Simulation summary

Crystal, System, Functional, Remark, Result
amorphous In-Ga-Zn-O (In:Ga:Zn = 10:1:1), "O atom (bonded to 3 In and 1 Zn; 3.50 Å from the defect) at interstitial H (charge -1; as a hydroxyl; nearest metals In at 2.6 Å, In at 2.6 Å, In at 2.6 Å, In at 2.7 Å and In at 3.4 Å)", LAK on r²SCAN geometries, "such values missed their lab check; a learned potential made the glass; it may ionize in a larger cell; metals trap two of the electrons, and in HSE06 such forms are almost never as stable as charge +1", ¹⁷O QCC (C_Q) 1.77 MHz
low-density amorphous InGaZnO4 (5.24 g/cm³), "O atom (bonded to 2 In and 1 Ga; 3.20 Å from the defect) at an O vacancy holding two H (charge 0; as two H on metals; the missing O was bonded to 2 In and 2 Zn; nearest metals Zn at 2.1 Å, In at 2.2 Å, Zn at 2.6 Å, In at 3.2 Å and Ga at 3.4 Å)", r2SCAN meta-GGA, such values missed their lab check; a learned potential made the glass; includes a lasting rearrangement of the glass, ¹⁷O QCC (C_Q) 3.42 MHz; η_Q 0.87